Computed values

Calculations on NbCo2Cu (Fm-3m) (on the lattice of NbCo2Al) with SevenNet-0 (machine-learned potential) yield a frequency of the lowest Γ-point optical mode (negative values denote imaginary frequencies) of 89.19 cm⁻¹.
Calculations on monoclinic Bi1 Cd3 Cl1 I2 (Pm) with MACE-MPA-0 (machine-learned potential) (remark: doubtful: it relaxed to a cell whose proportions differ from the given one's by over 8%) yield an average volume per atom of 41.8 Å3/atom.
With DFT-PBEsol, we obtain for trigonal Ga3 P1 Sb2 (P3m1) ([0001]–[11-20] shear strain: +3%) an electronic DOS in a window of about ±0.2 eV centered on the Fermi energy of 0.051 states/eV per atom, an E_strained − E_unstrained of 2.250 meV/atom and a shear stress τ of 0.936 GPa.
Calculations on trigonal Al4 Y1 Zn1 (P-3m1) with hybrid DFT (HSE06) yield a theoretical E_gap of 0.00 eV.
Calculations on TaW4 (I4/mmm) with DFT-PBEsol yield a bulk resistivity at room temperature of 4.2 μΩ·cm. When Ta0.2W0.8 (alloy, Im-3m) is measured, the resistivity is 10.5 μΩ cm (polycrystal, powder metallurgy, read from smoothed curve).
Calculations on rhombohedral S2 V1 (R-3m) with DFT (LDA) yield a net spin moment of 0.00 μB per atom.
With WC, we obtain for cubic Cu1 In1 Pd1 Y1 (F-43m) an electronic DOS in a window of about ±0.2 eV centered on the Fermi energy of 0.589 states/eV per atom and an avg. Fermi velocity vF of 5.578 10⁵ m/s.
Calculations on CsRbLi2BrCl3 (Cm) with PBEsol+D3(BJ) yield a formation energy per atom of -2.24 eV atom⁻¹.
With DFT (r2SCAN), we obtain for tetragonal Fe1 Ge2 Mo5 (P-4m2) a formation energy per atom of -0.03 eV atom⁻¹.
Calculations on monoclinic C2 Cl1 F1 La2 N4 (Pm) with DFT-PBEsol (remark: without LO-TO splitting) yield a highest optical phonon frequency at Γ of 2059 cm⁻¹.
Calculations on RbKCaSnO4 (P2/m) with DFT (r2SCAN) yield a d_min(Rb–first shell) of 2.853 Å and a maximum distance from Rb to its first-shell neighbors of 2.924 Å.
With DFT-PBEsol, we obtain for orthorhombic P2 Se5 (Fdd2) an average electron effective mass of 0.82 m0.
Calculations on monoclinic Hf3 S8 Ti1 (C2/m) with DFT (r2SCAN) yield an average volume per atom of 21.4 Å3/atom.
With DFT-PBEsol, we obtain for rhombohedral Ga1 Ni2 Y1 (R-3m) a Debye temperature derived from elastic moduli of 333.4 K.
With DFT (r2SCAN), we obtain for monoclinic Al2 As3 Ga3 P2 (Cm) ([001]–[010] shear strain: +0.75%) an E_strained − E_unstrained of 0.242 meV/atom and a shear stress τ of 0.474 GPa.
With DFT (r2SCAN), we obtain for tetragonal Ni1 Ru1 W2 (I4/mmm) a resistivity–mean free path product in the basal plane of 8.229 10⁻¹⁶ Ω m² and a c-axis resistivity scaling figure of merit (ρ0λ) of 10.89 10⁻¹⁶ Ω m².
With DFT-PBEsol, we obtain for Fr2K2OBr2 (I4/mmm) (remark: without LO-TO splitting) a highest optical phonon frequency at Γ of 243 cm⁻¹.
Calculations on YPtPdIn (F-43m) with PET-OMat-S (machine-learned potential) yield a G_VRH of 16.38 GPa, an isotropic Young's modulus in the Voigt–Reuss–Hill (VRH) scheme of 46.89 GPa, a second-order elastic constant C11 of 128.6 GPa, a second-order elastic constant C12 of 105.3 GPa, a second-order elastic constant C44 of 20.57 GPa and a Poisson's ratio (Voigt–Reuss–Hill average) of 0.431.
With PET-MAD-S 1.6 (machine-learned potential), we obtain for BaHgAsH (P4/nmm) a frequency of the lowest Γ-point optical mode (negative values denote imaginary frequencies) of 39.76 cm⁻¹.
Calculations on orthorhombic Cl4 S1 Sc4 Se3 (Fmm2) (+2% (001) biaxial strain, out-of-plane dimension fixed) with rVV10 (remark: without LO-TO splitting) yield a highest optical phonon frequency at Γ of 302 cm⁻¹.
With r2SCAN+SOC, we obtain for Rb2MgCdF6 (Fm-3m) (+1.5% biaxial strain in the (001) plane) an average volume per atom of 15.4 Å3/atom.
Calculations on tetragonal Cr5 Mo1 Si2 (P-4m2) with MACE-MPA-0 (machine-learned potential) yield a G_VRH of 132.6 GPa, an isotropic Young's modulus in the Voigt–Reuss–Hill (VRH) scheme of 339.2 GPa, a highest Γ-point phonon frequency of the simulation cell of 340.3 cm⁻¹, a mixing energy relative to Mo3Si and Cr3Si in the Pm-3n structure of 51.98 meV/atom, a Poisson's ratio (Voigt–Reuss–Hill average) of 0.279 and a polycrystalline longitudinal elastic wave velocity vl of 7.783 km/s.
Calculations on hexagonal Pd2 Si3 (P63/mmc) with DFT (r2SCAN) yield an a of 3.861 Å, a c-axis lattice parameter of 12.19 Å, a density of 6.268 g/cc, a mean nearest-neighbour (NN) spacing of 2.462 Å, a d_min(Si–first shell) of 2.428 Å and a maximum distance from Si to its first-shell neighbors of 2.643 Å.
Calculations on Cd2Zn2S3Te (R3m) (-3% biaxial strain in the (0001) plane) with SG4 yield an average volume per atom of 23.0 Å3/atom.